LuO (space group Fm-3m) / r2SCAN / density 12.35 g/cm^3 / atomization energy per atom 6.42 eV/atom / density of states at the Fermi energy 0.363 per eV per atom
Zr2Cu2As3 (space group R-3m), (01-15)-oriented surface / r2SCAN / specific surface energy 0.6 J/m^2
antifluorite Li2S (space group Fm-3m) / r2SCAN / modulus of rigidity 35 GPa / Young's modulus E 83 GPa
MgSiN (space group P-3m1) / r2SCAN / atomic volume 14 Å^3/atom
ScAu2 (space group I4/mmm) / r2SCAN / room-temperature resistivity 10 uOhm cm
Cd4TeSe3 (space group Pmm2), sodium at the cadmium position (Na_Cd) / r²SCAN+rVV10, against HSE06's band edges / deepest defect level measured from the nearest band edge 0.35 eV / depth of the impurity acceptor level above the top of the valence band 0.35 eV
layered LiCrO2 (space group R-3m) / HSE06 / calculated Eg^dir 5.04 eV / density 4.35 g/cm^3 / energy above the convex hull of competing phases -145 meV/atom
In2HfBr6 (space group Fm-3m) / HSE06 / calculated band gap 3.9 eV
Co4Sc3Cr2V3O16 (space group P21), (001) surface / r2SCAN / specific surface energy 1.3 J/m^2
Nd2Zn2I (space group P63/mmc) / r²SCAN+rVV10 / ΔHf -0.7 eV/atom
MgCdTe2 (space group R-3m) / r²SCAN+rVV10 / net spin moment 0.0 μB per atom
Zr3TlB5 (space group R-3m), no spin / r2SCAN / ΔHf -0.9 eV/atom
KTi4O6 (space group P21/m) / r2SCAN / atomic volume 13 Å^3/atom
Hf2AlGe (space group Amm2), (110) surface / PBEsol / E_vac − EF 4.4 eV
alpha-CoV2O6 (space group C2/m), (20-1) surface / r²SCAN+U+rVV10 / specific surface energy 1.1 J/m^2
Na5Li(C2O4)3 (space group P1) / r²SCAN+rVV10 / atomic volume 11 Å^3/atom